Computed values

Task: estimate the GGA-PBEsol result for Li3Ti3Ir3SnSi2 [Imm2, no. 44] (remark: doubtful).
Answer: hole effective mass (harmonic mean over directions) 0.853 mₑ

Q: What does r²SCAN give for CaY2SnO6 [R3, no. 146] (remark: doubtful)?
A: The hole effective mass (harmonic mean over directions) is 2.402 mₑ.